DFT results

Calculations on LaAlSe2 in Pmn21 with DFT-PBEsol yield a theoretical band-gap energy of 1.0 eV.

Calculations on MgS in P42/mnm with HSEsol yield a theoretical band-gap energy of 4.4 eV.

Calculations on BaAu2 in P6/mmm with HSEsol yield a theoretical band-gap energy of 0.0 eV.

Calculations on AgCuCdSiTe4 in I-4 (ε_biax = -1% in the (110) plane) with r²SCAN+SOC yield a theoretical band-gap energy of 0.4 eV.

Calculations on Cd3S2Te in P63mc with DFT-HSE06 yield a theoretical band-gap energy of 0.7 eV.

With DFT-HSE06, we obtain for Hf2S in P63/mmc (+2.4% biaxial strain in (10-10), no Poisson relaxation) a theoretical band-gap energy of 0.0 eV.

With DFT-HSE06, we obtain for BaAgZnAl2 in Imm2 a theoretical band-gap energy of 0.0 eV.

Calculations on Cs3TlF4 in R3m (+2% biaxial strain in the (0001) plane, other dimensions held) with DFT-PBEsol yield a theoretical band-gap energy of 4.0 eV.

Calculations on HfAg5 in P4/mmm (ε_biax = +1% in the (001) plane) with HSEsol yield a theoretical band-gap energy of 0.0 eV.

Calculations on MgNbVO2F8 in Cm with r²SCAN+D3(BJ) yield a theoretical band-gap energy of 3.1 eV.

With DFT-HSE06, we obtain for RbIn2 in Imma a theoretical band-gap energy of 0.0 eV.

Calculations on Ag2GeS2Te in Cmc21 (+4.5% [010]/[001] shear strain) with HISS yield a theoretical band-gap energy of 1.9 eV.